Calculated properties

BEEF-vdW run on NaCl-type lanthanum monotelluride finished: density of electronic states g(E) within roughly 0.4 eV on either side of the Fermi level = 0.902 states/eV per atom
LDA run on C15 TiCo2, gallium-for-titanium substitution (Ga_Ti), site fraction 1/8 finished: density of electronic states g(E) within roughly 0.4 eV on either side of the Fermi level = 1.417 states/eV per atom
HSE06 run on C3 Nb2 Ta3 Ti1 in P3m1 finished: density of electronic states g(E) within roughly 0.4 eV on either side of the Fermi level = 0.341 states/eV per atom
PBEsol run on Cu1 Rb1 S3 U1 in Cmcm, selenium-for-sulfur substitution (Se_S) (5-fold site), site fraction 1/18 finished: density of electronic states g(E) within roughly 0.4 eV on either side of the Fermi level = 0.959 states/eV per atom, spin polarization P close to the Fermi level = 97.10 %, total spin magnetic moment of the cell = 12 μB, largest local spin magnetic moment μ_spin = 1.776 μB
HSE06 run on La2Pd3AuSb4 in C222, Pb substituting for Sb (site 2 of 3), 1 in 12 finished: density of electronic states g(E) within roughly 0.4 eV on either side of the Fermi level = 0.313 states/eV per atom
rev-vdW-DF2 run on Au1 Mg4 Pd1 Pt2 in R-3m, gallium-for-platinum substitution (Ga_Pt), site fraction 1/8 finished: density of electronic states g(E) within roughly 0.4 eV on either side of the Fermi level = 0.329 states/eV per atom
r²SCAN run on Sb2 Sc1 Y1 in R-3m finished: density of electronic states g(E) within roughly 0.4 eV on either side of the Fermi level = 0.143 states/eV per atom
PBEsol run on D022 tantalum trialuminide in I4/mmm, titanium-for-aluminum substitution (Ti_Al) (site 1 of 2), site fraction 1/27 finished: density of electronic states g(E) within roughly 0.4 eV on either side of the Fermi level = 0.259 states/eV per atom